Computed values

RbTi10O3N8 (R-3m) by r²SCAN+rVV10 => magnetization M 0.0 μB/atom